Computed values

Crystal & Space group & Case & Functional & Remark & Result \\
\hline
bare (010) facet of the β polymorph of Ga2O3 & - & ordered monolayer of the phosphonic acid C10H6F17O3P (R-PO(OH)2 → RPO3H* + H*, R = 1H,1H,2H,2H-perfluorodecyl, H* on a surface anion) & rev-vdW-DF2 & this kind of calculation missed its lab check; at one density or more, protons moved, so the layer isn't quite the equation's product; at one density or more, includes a rearrangement of the surface & energetically most favourable coverage on a per-molecule basis, of 1.46 and 2.91 1.46 molecules/nm² \\
OH-terminated anatase TiO2(001) (4.7 terminal OH nm⁻²) & - & O atom (bonded to H and O; donating an H bond to O) of intact adsorbed H2O2, areal coverage of 0.78 per square nanometer & HSE06 ΔSCF on r2SCAN+rVV10 geometries & not checked against measurements; the real surface's full reconstruction is left out; less sure, as electrons probably drifted into a level that the hole pulls down & O 1s core-level shift with respect to O bound to H and another O in gaseous H2O2 -1.32 eV \\
a-In–Ga–Zn–O with cation ratio In:Ga:Zn = 4:1:1 & - & O atom (bonded to 3 In and 1 Zn; 3.40 Å from the defect) at an O vacancy with one H 3.5 Å away (charge -1; as H on metal; the missing O was bonded to 2 In and 1 Ga; the metals nearest to the vacant site are In at 1.7 Å, In at 1.8 Å, In at 2.1 Å, In at 3.0 Å and In at 3.6 Å) & HSE06 on r2SCAN geometries & such values missed their lab check; a learned potential made the glass; it may ionize in a larger cell; metals trap two of the electrons, and in HSE06 such forms are almost never as stable as charge +1 & oxygen-17 quadrupolar coupling C_Q 1.26 MHz \\
indium zinc oxide (amorphous, 2 In per 1 Zn) & - & In atom (bonded to 5 O at 2.05 to 2.22 Å), pristine, quenched model 8 & LAK on r2SCAN geometries & such values missed their lab check, which had only other elements; a learned potential made the glass & ¹¹⁵In quadrupolar coupling constant C_Q 254 MHz \\
thermal ALD of Mo on Mo(111) from MoCp(CO)2(NO), then N2H4 & - & doses: 10 Pa for 2 s then 100 Pa for 10 s, with 5 s purges & a mean-field microkinetic model on RPBE//rev-vdW-DF2 (worse than guessing on published processes) & this model missed its lab check; the precursor already loosens a ligand as it lands; the model has no sink for the precursor's carbon, so any that stays limits growth; saturation is unsure, as dense layers rebuild the surface; no growth of Mo, with solid C favoured; that may be false, as this functional puts deposition too far uphill & net growth per cycle of molybdenum at a deposition temperature of 100 °C 0.0094 atoms/nm² \\
alpha-quartz SiO2 & P3221 & Sn on Si's site next to Zr on Si's site, charge +1, spin 1/2, about C1 symmetry, nucleus: O with 1 Si at 1.62 Å and 1 Zr at 1.93 Å, 2.57 Å from the atom with the most spin & HSE06 & - & isotropic part of the ¹⁷O hyperfine tensor -13.1 MHz; anisotropic part b of the ¹⁷O hyperfine interaction (A∥ = a_iso + 2b) -6.90 MHz; CQ(¹⁷O) -2.74 MHz; η_EFG 0.15; net unpaired spin inside the atomic Voronoi polyhedron 0.037 electrons; local s-channel spin population (PAW-sphere projection) 0.002 electrons \\
dissociation step *CH2CH(CH)O → *CH2CHO + *CH on the (111) facet of Pt & - & - & rev-vdW-DF2 & - & breaking C–C bond length in the transition state 1.87 Å; imaginary frequency of the transition state (magnitude, rigid slab) 588 cm⁻¹; net QTAIM charge on the adsorbate in the transition state -0.38 e; ZPE(TS) − ZPE(reactant state) -0.08 eV \\
oxidation of the Si–Ge bond in Si(OH)3-GeH3 (a cluster model of SiGe) by aqueous H2O2 in the presence of HF & - & microsolvated by 3 additional waters, 1 M etchant with its components preassociated, oxidation via a stepwise route & B3LYP-D4/C-PCM & this method missed its lab check; ωB97M-V's barriers for Ge and SiGe are far above those from measured etch rates & free energy difference at 25 °C between the two points that fix the ωB97M-V barrier (upper minus lower) 78.0 kJ mol⁻¹ \\
w-aluminum nitride & - & complex formed by N-site C and Al-site Ge, charge -1, spin 1/2, about Cs symmetry, nucleus: Al with 4 N at 1.86 to 1.92 Å, 3.15 Å from the atom with the most spin & HSE06 & this charge is never the stable one; the isotropic part lacks core polarization & ²⁷Al Fermi contact coupling A_iso 14.7 MHz; axial part b of the aluminum-27 hyperfine interaction (A∥ = A_iso + 2b) 1.71 MHz \\
an extra O atom in amorphous TaC & - & mean over cells, no tunneling & RPBE + harmonic transition-state theory on rescaled r2SCAN geometries and vibrations & not checked against measurements; the glass itself settled at a site, which makes this unsure; a most stable site has a host atom moved to another place, and a lower one may have been missed; a site's energy may be too low, if the glass itself settled; for H in metallic glasses such barriers are mostly above the measured ones; a learned potential made the glass; may be off by several orders of magnitude & base-10 logarithm of the diffusivity in m²/s at 25 °C -62.7; base-10 logarithm of the diffusivity in m²/s at 100 °C -51.4; base-10 logarithm of the diffusivity in m²/s at 400 °C -31.5 \\
single WSe2 sheet & - & one impact of a neutral 25 eV Xe atom, incident normally, aimed 0.1 Å from the top W atom, path 1.84 Å from an outermost Se and 1.87 Å from another outermost Se, slab at 0 K, depth is distance below the host's highest atom, negative above it & r2SCAN molecular dynamics & one trajectory, not a mean & projectile depth in the 77.9 fs snapshot -0.57 Å; projectile depth in the 119.1 fs snapshot -0.79 Å; projectile depth in the 161.1 fs snapshot -1.32 Å; projectile depth in the 196.7 fs snapshot -1.98 Å; projectile depth in the 250.8 fs snapshot -3.25 Å; projectile depth in the 276.9 fs snapshot -3.89 Å \\
wurtzite ZnO & P63mc & Ag on Zn's site next to Si on Zn's site, charge +1, C1 symmetry, local vibrational mode: the highest of 5, mainly a stretch of O-Si & r2SCAN & its lab check passed, but had no case like this & harm. freq. 905 cm⁻¹; harmonic vibrational frequency with silicon-30 substituted for the defect's silicon-28 atom 892 cm⁻¹; harmonic LVM frequency with one ¹⁶O located 1.63 Å from the defect Si replaced by ¹⁸O 878 cm⁻¹ \\